| Crystal | Case | Functional | Remark | Result |
|---|---|---|---|---|
| N₂O* → NO* + N* on Mo(110) already carrying 8.9 × 10¹⁴ Cl adatoms/cm² | 1.12 nm² of surface per periodic cell | rev-vdW-DF2 | this method missed its lab check on clean surfaces' barriers; the layer rearranges into a higher form than its reference, and a lower one may exist; the clean surface's value is doubtful | ΔE_TS relative to the clean surface (gas-phase reference for both) 1.82 eV |
| In₂O₃ with an amorphous structure | O atom (bonded to 4 In at 2.16 to 2.38 Å), sample 6, generated by quenching, no defect introduced | LAK on r²SCAN geometries | such values missed their lab check; a learned potential made the glass | C_Q(¹⁷O) 2.66 MHz |